Task: estimate the TASK result for interstitial H near the interface of SiO2 on the polar faces of 4H-SiC (model 3) (1.4 Å into the amorphous SiO2 from interface 1, the Si face, (0001), of 4H-SiC against SiO2, bonded to 1 C at charge +1, bonded to 1 C at charge -1) (remark: one site in one model; its rebonding leaves an atom further out short of a bond; the same calculation in HSE06 missed its lab check).
Answer: (+1/0) charge transition level above the VBM of 4H-SiC 1.45 eV and (0/-1) charge transition level above the VBM of 4H-SiC 2.14 eV